DFT results

rhombohedral Mg2YSbO6 in R-3, #148 by r²SCAN => mass per unit volume 4.720 g/cc, nearest-neighbor distance averaged over all atoms 2.029 Å, cell parameter a 5.243 Å, c 15.75 Å, average Y-site bond length (6 nearest neighbors) 2.282 Å
orthorhombic Rb2ZnI3Cl in Immm, #71 by r²SCAN (remark: doubtful) => hole effective mass m_h* harmonically averaged over directions 1.996 m_e